{"compound": "SiC (silicon carbide)", "space_group": "P63mc, hexagonal", "system": "Cr on Si's site at the Si core of the basal 90° Shockley partial, 4H polytype, Burgers vector 1/3⟨1-100⟩, line along ⟨11-20⟩, glide plane (0001), core structure: glide set, with the double-period reconstruction, one defect per 12.3 Å of line", "method": "r2SCAN meta-GGA", "distance between Cr and its closest neighboring atom at the core, charge 0 [Å]": 1.91, "Löwdin charge on Cr at the dislocation core in charge state 0 [e]": 0.93, "local magnetic moment of Cr at the dislocation core, charge state 0 (Hirshfeld partitioning) [μ_B]": 2.08, "distance of the lowest-energy site from the dislocation core centre, charge state 0 [Å]": 0.6, "excess Voronoi cell volume in the defect-free core at its preferred segregation site (charge state 0) [%]": 11.0}